{"compound": "single H atom inserted into amorphous WN", "system": "mean over cells", "method": "r2SCAN on a learned potential's geometries", "remark": "a learned potential made the glass", "mean hop length along the easiest endless path [Å]": 1.6}
{"compound": "an extra F atom in amorphous TiSi", "system": "mean over cells", "method": "r2SCAN on a learned potential's geometries", "remark": "a learned potential made the glass", "mean hop length along the easiest endless path [Å]": 1.6}